{"formula": "NaBa3MoO6", "sg": "C2/c, monoclinic", "xc": "r²SCAN+U", "site-projected magnetic moment of Mo [Bohr magnetons]": 0.53}
{"formula": "CuMnO3", "sg": "P-1", "xc": "r²SCAN+U", "site-projected magnetic moment of Cu [Bohr magnetons]": -0.66, "site-projected magnetic moment of Mn [Bohr magnetons]": 2.60}
{"formula": "Cs2VH4F10", "sg": "P21/c", "xc": "r²SCAN+U", "site-projected magnetic moment of V [Bohr magnetons]": 0.77}
{"formula": "KNa2PuCl6", "sg": "R3", "xc": "r²SCAN+U", "site-projected magnetic moment of Pu [Bohr magnetons]": 4.72}